DFT results

CHCHO⁺ (rearranged) + H + 2e⁻ channel in the electron ionization of gas-phase CH2CHO, parent molecule: vinoxy radical / ωB97M-V//ωB97X-D3(BJ) (remark: not checked against measurements) / thermodynamic threshold energy at 0 K 11.03 eV
gas-phase dissociative ionization e⁻ + CF2=CFCH=CH2 → C2F3⁺ + C2H3 + 2 e⁻, parent molecule: 1,1,2-trifluoro-1,3-butadiene / PBE0-D3(BJ)//ωB97X-D3(BJ) (remark: a ground state's spin is unsure) / thermodynamic threshold energy at 0 K 15.09 eV
the gas-phase ion-pair formation e⁻ + VCp2 → VCp⁺ + Cp⁻ + e⁻ / r2SCAN-D4//ωB97X-D3(BJ) (remark: not checked against measurements) / thermodynamic threshold energy at 0 K 8.97 eV
the gas-phase ion-pair formation e⁻ + Mo(CO)3(PF3) → Mo(CO)3⁺ + PF3⁻ + e⁻ / r2SCAN-D4//ωB97X-D3(BJ) (remark: not checked against measurements) / thermodynamic threshold energy at 0 K 9.85 eV
gas-phase dissociative electron attachment e⁻ + MoCpCl(CO)3 → MoCl(CO)3 + Cp⁻ / r2SCAN-D4//ωB97X-D3(BJ) (remark: not checked against measurements) / thermodynamic threshold energy at 0 K 1.43 eV
electron-attachment-induced fragmentation of vapor-phase VO2F into VO2⁻ and neutral F / ωB97M-V//ωB97X-D3(BJ) (remark: not checked against measurements; unsure, as CCSD(T) disagrees) / thermodynamic threshold energy at 0 K 3.59 eV
dissociative electron attachment to gas-phase Si2H5(NiPr2) producing SiH2(NiPr2)⁻ and SiH3, parent molecule: (diisopropylamino)disilane / PBE0-D3(BJ)//ωB97X-D3(BJ) (remark: not checked against measurements) / thermodynamic threshold energy at 0 K 2.03 eV
the gas-phase ion-pair formation e⁻ + W(CO)4(SMe2) → W(CO)4⁻ + Me2S⁺ + e⁻ / ωB97M-V//ωB97X-D3(BJ) (remark: not checked against measurements) / thermodynamic threshold energy at 0 K 8.39 eV
reaction POF(g) + e⁻ → PO(g) + F⁻(g) / CCSD(T)//ωB97X-D3(BJ) (remark: not checked against measurements) / thermodynamic threshold energy at 0 K 2.24 eV
gas-phase electron-impact dissociative ionization e + ScH2(NH2) → ScH2⁺ + NH2 + 2e / r2SCAN-D4//ωB97X-D3(BJ) (remark: not checked against measurements; a ground state's spin is unsure) / thermodynamic threshold energy at 0 K 10.98 eV
the gas-phase dissociative ionization e⁻ + SiH3(iPr-amd) → SiH3 + iPr-amd⁺ (rearranged) + 2 e⁻, iPr-amd: N,N'-diisopropylacetamidinato / ωB97M-V//ωB97X-D3(BJ) (remark: not checked against measurements) / thermodynamic threshold energy at 0 K 9.44 eV
the gas-phase dissociative ionization e⁻ + SnH2(NMe3) → SnH2⁺ (as loosely held pieces) + NMe3 + 2 e⁻ / B2GP-PLYP-D3(BJ)//ωB97X-D3(BJ) (remark: not checked against measurements) / thermodynamic threshold energy at 0 K 8.73 eV
gas-phase electron-impact dissociative ionization e + InH(OH)2 → InH(OH)⁺ + OH + 2e / r2SCAN-D4//ωB97X-D3(BJ) (remark: not checked against measurements) / thermodynamic threshold energy at 0 K 10.80 eV
electron-attachment-induced fragmentation of vapor-phase MoO2FCl into MoO2Cl⁻ and neutral F / CCSD(T)//ωB97X-D3(BJ) (remark: not checked against measurements; some of this molecule's thresholds have a large triples correction; a ground state's spin is unsure) / thermodynamic threshold energy at 0 K 3.14 eV
the gas-phase ion-pair formation e⁻ + MoCl2Br2 → MoCl2Br⁺ + Br⁻ + e⁻ / r2SCAN-D4//ωB97X-D3(BJ) (remark: not checked against measurements) / thermodynamic threshold energy at 0 K 8.43 eV
electron-attachment-induced fragmentation of vapor-phase WO2I2 into WOI2⁻ and neutral O / PBE0-D3(BJ)//ωB97X-D3(BJ) (remark: not checked against measurements) / thermodynamic threshold energy at 0 K 4.87 eV
reaction CoOBr(g) + e⁻ → CoBr(g) + O⁻(g) / r2SCAN-D4//ωB97X-D3(BJ) (remark: not checked against measurements) / thermodynamic threshold energy at 0 K 3.24 eV
gas-phase dissociative ionization e⁻ + TiCpCl → TiCl + Cp⁺ + 2 e⁻ / ωB97M-V//ωB97X-D3(BJ) (remark: not checked against measurements; unsure, as CCSD(T) disagrees) / thermodynamic threshold energy at 0 K 12.91 eV
EI fragmentation pathway ZnF + e⁻ → Zn⁺ + F + 2e⁻ (gas phase) / ωB97M-V//ωB97X-D3(BJ) (remark: not checked against measurements) / thermodynamic threshold energy at 0 K 12.32 eV
the gas-phase dissociative electron attachment e⁻ + N2F4 → NF2⁻ + NF2, parent molecule: tetrafluorohydrazine / B2GP-PLYP-D3(BJ)//ωB97X-D3(BJ) (remark: not checked against measurements) / thermodynamic threshold energy at 0 K -0.40 eV
gas-phase reaction e + Te(SiH3) → Te⁺ + SiH3 + 2e / CCSD(T)//ωB97X-D3(BJ) (remark: not checked against measurements) / thermodynamic threshold energy at 0 K 11.43 eV
gas-phase electron-impact dissociative ionization SO2(OH) + e⁻ → OH⁺ + SO2 + 2e⁻ / ωB97M-V//ωB97X-D3(BJ) (remark: not checked against measurements) / thermodynamic threshold energy at 0 K 14.09 eV
gas-phase dissociative ionization e⁻ + ZrF4(NMe3) → ZrF3(NMe3)⁺ + F + 2 e⁻ / ωB97M-V//ωB97X-D3(BJ) (remark: not checked against measurements) / thermodynamic threshold energy at 0 K 12.31 eV
the gas-phase dissociative electron attachment e⁻ + AsFBr → AsF⁻ + Br / PBE0-D3(BJ)//ωB97X-D3(BJ) (remark: not checked against measurements) / thermodynamic threshold energy at 0 K 1.84 eV